Calculated properties

[HSE06 on r2SCAN+rVV10 geometries] stack of α-In2Se3 (fourfold side down), α-In2Se3 (fourfold side down) and α-In2Se3 (fourfold side up) (bottom to top) in AbBcA CaAbC BaCcB stacking, sites lettered from the bottom, anions in capitals (remark: not checked against measurements; rough, as the gap is nearly or fully closed): computed band gap = 0.14 eV
[HSE06 on r2SCAN+rVV10 geometries] polar Pca2₁ phase of ZrO2 with 6.25 cat.% Cd and compensating vacancies on 3.12% of O sites, stress-free, one quasi-random Zr30Cd2O62 cell (remark: not checked against measurements): computed band gap (counting any defect levels) = 4.59 eV
[HSE06 on r2SCAN+rVV10 geometries] polar Pca2₁ phase of Hf0.5Zr0.5O2 with 6.25 cat.% Dy and compensating vacancies on 1.56% of O sites, stress-free, one quasi-random Hf15Zr15Dy2O63 cell, uniform polarization reversal through the tetragonal structure (remark: 4f levels left out): computed band gap (at the transition state) = 5.28 eV
[DD-PBE0 on r2SCAN+rVV10 geometries] perovskite compound BaSnO3, (001) film at -1% biaxial strain, space group P4/mmm (remark: not checked against measurements; functionals give different space groups): computed band gap = 3.12 eV
[HSE06 on r2SCAN+rVV10 geometries] Y-doped layered hexagonal AlN (16.7% of cation sites, layers held flat), clamped to the wurtzite phase's (0001) plane at -1% biaxial strain, one quasi-random Al40Y8N48 cell (remark: this method missed its lab check): computed band gap (counting any defect levels) = 3.44 eV
[DFT-LDA] wurtzite GaN with 8.33% Lu on the cation sublattice, stress-free, one quasi-random Ga44Lu4N48 cell (remark: the same calculation in HSE06 missed its lab check): computed band gap (counting any defect levels) = 2.19 eV
[HSE06 on r2SCAN+rVV10 geometries] La–Al co-doped polar o-phase ZrO2 (Pca2_1) with La on 6.25% and Al on 6.25% of cation sites, compensated by vacancies on 3.12% of O sites, stress-free, one quasi-random Zr28La2Al2O62 cell (remark: not checked against measurements; the polar phase is strongly distorted): computed band gap (counting any defect levels) = 5.20 eV
[DFT (PBEsol)] h-BN-like Al0.67Sc0.33N with 6.25% Hf and 2.08% compensating vacancies on the cation sublattice, constrained to be planar, stress-free, one quasi-random Al28Sc16Hf3N48 cell (remark: the same calculation in HSE06 missed its lab check): computed band gap (counting any defect levels) = 1.43 eV
[DFT-LDA] polar Pca2₁ phase of Hf0.5Zr0.5O2 with 6.25 cat.% Al and compensating vacancies on 1.56% of O sites, clamped to the polar phase's (001) plane at -1% biaxial strain, in its own lowest orientation, one quasi-random Hf15Zr15Al2O63 cell (remark: not checked against measurements): computed band gap (counting any defect levels) = 3.65 eV
[HSE06 on r2SCAN+rVV10 geometries] wurtzite ZnO with 33.3% Mg on the cation sublattice, (0001) film at +3% biaxial strain, one quasi-random Zn32Mg16O48 cell (remark: this method missed its lab check): computed band gap (counting any defect levels) = 3.28 eV
[HSE06 on r2SCAN+rVV10 geometries] the 180° domain wall on (100) in polar orthorhombic (Pca21) Hf0.5Zr0.5O2, with the tetragonal pattern kept and the polar layers shifted by half a cell, cations ordered in planes that alternate along c (remark: not checked against measurements): computed band gap (of a single domain, on the supercell's k-mesh) = 5.62 eV, computed band gap (with the walls, on the supercell's k-mesh) = 5.61 eV, valence band edge relative to a single domain's = 0.00 eV, conduction band edge relative to a single domain's = -0.01 eV
[HSE06 on r2SCAN+rVV10 geometries] 4H hexagonal CaSnO3, stress-free, space group P31c (remark: not checked against measurements; the 4H hexagonal cell's phonons weren't tested): computed band gap = 4.20 eV